Computed values

formula; symmetry; case; functional; remark; specific surface energy [J/m^2]
MoRu; Pm-3m; (110) surface, 8.8 Å film; DFT-PBE; doubtful: the cells may differ in a second way, such as a distortion that only some of them made, so their differences needn't come from the stated change; 1.48
Ni2Ga3; P-3m1; (0001) surface plane, t_film = 9.9 Å; PET-OMat-S (machine-learned potential); -; 1.36
CeNi2As2; I4/mmm; (100) surface, 4.0 Å film; PET-OMat-S (machine-learned potential); -; 0.89
HfSnS4; Imma; (110) surface plane, t_film = 10.3 Å; PET-OMAD-S (machine-learned potential); -; 0.46
In2TeSe; P4/mmm; (110) surface, 12.2 Å film; AM05; doubtful: it includes the strain energy of another functional's geometry; 0.23
CrB-type CaSi; -; (001) surface plane, t_film = 9.7 Å; RPBE; doubtful: it includes the strain energy of another functional's geometry; 0.62
L12-ordered PtFe3; -; (111) surface plane, t_film = 6.5 Å; DFT-PBE; -; 1.90
Ga4P2AsSb; R3m; (11-20) surface, 6.0 Å film; DFT-PBEsol; -; 0.69
Zn2Al5; C2/m; (001) surface plane, t_film = 8.3 Å; DFT-PBEsol; doubtful: it includes the strain energy of another functional's geometry; 1.09
α-KHF2; I4/mcm; (100) surface plane, t_film = 8.4 Å; DFT (LDA); doubtful: it includes the strain energy of another functional's geometry; 0.37
monoclinic InGaO3; C2/m; (100) surface, 19.0 Å film; DFT-PBEsol; -; 0.51
rock-salt HfN; Fm-3m; (001) surface plane, t_film = 4.5 Å; WC; doubtful: it includes the strain energy of another functional's geometry; 1.76
GaSc2N3; P-3m1; (10-10) surface plane, t_film = 8.2 Å; DFT-PBE; -; 2.57
D022 NbAl3; -; (100) surface plane, t_film = 3.8 Å; rVV10+SOC; doubtful: it includes the strain energy of another functional's geometry; 2.10
CrAlB3; Cm; (010) surface plane, t_film = 4.4 Å; DFT-PBEsol; doubtful; 2.70
CoPtSi2; Pmc21; (010) surface plane, t_film = 5.9 Å; DFT-PBEsol; -; 2.37
InAl4Sb5; R3m; (11-20) surface plane, t_film = 6.6 Å; DFT (LDA); doubtful: it includes the strain energy of another functional's geometry; 0.69
BeZnSTe; Cm; (010) surface plane, t_film = 7.7 Å; PET-OMat-S (machine-learned potential); -; 0.22
B2 HfRu; Pm-3m; (110) surface, 9.1 Å film; DFT-PBEsol; -; 2.56
Ni2AgSn; Fm-3m; (110) surface plane, t_film = 6.5 Å; DFT-PBEsol; -; 1.33
Ga3AlN4; P3m1; (11-20) surface plane, t_film = 4.7 Å; MACE-MPA-0 (machine-learned potential); -; 1.75
Zr2CN; P4/mmm; (110) surface plane, t_film = 9.2 Å; DFT-PBEsol; -; 1.61
marcasite-type RuSb2; Pnnm; (100) surface, 15.0 Å film; DFT-PBEsol; doubtful: it includes the strain energy of another functional's geometry; 1.87
C40 NbSi2; -; (0001) surface plane, t_film = 10.9 Å; DFT-PBEsol; -; 2.54